DFT results

Q: What does WC give for In2Pt in Fm-3m?
A: The density of states within about 0.4 eV of the Fermi level is 0.383 states/eV per atom.